Simulation summary

compound  case  functional  remark  segregation energy from a substitutional site in bulk CuAl2 (negative if bound) (most stable site) [eV]
sulfur substituting for aluminum at the Σ5 (310)[001] symmetric tilt grain boundary in θ-CuAl2  solute coverage of one atom per 0.91 nm²  PBEsol  not checked against measurements  -1.05